{"compound": "a-In–Ga–Zn–O with cation ratio In:Ga:Zn = 2:1:3", "system": "Ga atom (with a share of the trapped electrons; neighbours O at 1.83, 1.89 and 1.95 Å; nearest metal In at 2.63 Å; 2.14 Å from the defect) at an O vacancy holding one H (charge -1; as H on metal; the missing O was bonded to 2 In, 1 Ga and 1 Zn; nearest metals In at 2.1 Å, Zn at 2.1 Å, Ga at 2.1 Å, In at 2.2 Å and Zn at 3.3 Å)", "method": "LAK ΔSCF on r2SCAN geometries", "remark": "not checked against measurements; a learned potential made the glass; metals trap two of the electrons, and in HSE06 such forms are almost never as stable as charge +1; includes a lasting rearrangement of the glass; without the cell's charged background, about 0.2 eV higher per unit of positive charge", "core-level Ga 2p binding-energy shift (relative to its element's mean in the defect-free film) [eV]": -0.29}
{"compound": "gaseous SbH⁺", "system": "doublet, cation of: antimony monohydride", "method": "ωB97X-D3(BJ)", "Hirshfeld charge on the Sb atom [e]": 0.98, "Hirshfeld charge on the H atom [e]": 0.02, "Hirshfeld spin population on the Sb atom": 0.98, "Hirshfeld spin population on the H atom": 0.02}
{"compound": "the gas-phase dissociative ionization e⁻ + MnI(CO)2 → Mn(CO)2⁺ + I + 2 e⁻", "method": "CCSD(T)//ωB97X-D3(BJ)", "remark": "not checked against measurements", "thermochemical threshold energy at 0 K [eV]": 9.57}
{"compound": "Cu/TaN/Cu sandwich with fcc (111) metal and a 7-plane, Ta-terminated B1 TaN(111) interlayer", "system": "stacking sequence from the bottom, 13:9:13 surface-cell match, coherency strain at most 1.5%, relative azimuthal rotation of close-packed rows between neighbours 14° then 14°, untwinned leads of identical orientation", "method": "r²SCAN", "remark": "this method missed its lab check; an idealized interface", "work of adhesion (between the lower Cu and the TaN) [J/m²]": 4.03, "work of adhesion (between the TaN and the upper Cu) [J/m²]": 4.02}